Q: What does TASK on r²SCAN geometries give for β-Ga2O3:Ti (C2/m, [Ti] = 6.3×10²⁰ cm⁻³, on 1.67% of Ga sites) (neutral dopant in a periodic supercell, site coordinated by 6 O, undoped r2SCAN lattice parameters, without SOC) (remark: not checked against measurements)?
A: The theoretical mean energy of the majority-spin impurity band in the gap (above the valence band edge) is 3.95 eV, the theoretical bottom of the majority-spin impurity band in the gap (above the valence band edge) is 3.95 eV, the theoretical top of the majority-spin impurity band in the gap (above the valence band edge) is 3.95 eV, the filling of the majority-spin impurity band in the gap is 98 %, the share on Ti of the majority-spin impurity band in the gap is 89 % and the share on Ti's neighbors of the majority-spin impurity band in the gap is 5 %.

Task: estimate the DFT-r2SCAN result for Se-doped AlN (P63mc, 2.78% of N sites substituted, 1.3×10²¹ cm⁻³) (periodic array of neutral dopants, undoped r2SCAN lattice, site symmetry m, no SOC) (remark: not checked against measurements).
Answer: theoretical mean energy of the majority-spin impurity band in the gap (above the valence band edge) 3.80 eV, theoretical bottom of the majority-spin impurity band in the gap (above the valence band edge) 3.64 eV, theoretical top of the majority-spin impurity band in the gap (above the valence band edge) 3.88 eV, filling of the majority-spin impurity band in the gap 100 %, share on Se of the majority-spin impurity band in the gap 0.0 % and share on Se's neighbors of the majority-spin impurity band in the gap 22 %

Q: What does LAK on r²SCAN geometries give for GaP (F-43m) with Ge replacing 1.56% of the Ga atoms (3.9×10²⁰ cm⁻³) (neutral dopants in a periodic supercell, undoped r2SCAN lattice parameters, without SOC) (remark: not checked against measurements; its carriers are neither clearly free nor bound)?
A: The theoretical mean energy of the majority-spin impurity band in the gap (above the valence band edge) is 2.18 eV, the theoretical bottom of the majority-spin impurity band in the gap (above the valence band edge) is 1.92 eV, the theoretical top of the majority-spin impurity band in the gap (above the valence band edge) is 2.27 eV, the filling of the majority-spin impurity band in the gap is 57 %, the share on Ge of the majority-spin impurity band in the gap is 23 % and the share on Ge's neighbors of the majority-spin impurity band in the gap is 33 %.

Task: estimate the LAK on r²SCAN geometries result for Pb-substituted InP (F-43m, In-site dopant fraction 6.25%, dopant concentration 1.2×10²¹ cm⁻³) (regular array of uncharged dopant atoms, r2SCAN+rVV10-optimized cell of the undoped host, spin-orbit effects omitted) (remark: not checked against measurements; its carriers are neither clearly free nor bound).
Answer: theoretical mean energy of the majority-spin impurity band in the gap (above the valence band edge) 1.12 eV, theoretical bottom of the majority-spin impurity band in the gap (above the valence band edge) 0.81 eV, theoretical top of the majority-spin impurity band in the gap (above the valence band edge) 1.20 eV, filling of the majority-spin impurity band in the gap 100 %, share on Pb of the majority-spin impurity band in the gap 27 % and share on Pb's neighbors of the majority-spin impurity band in the gap 50 %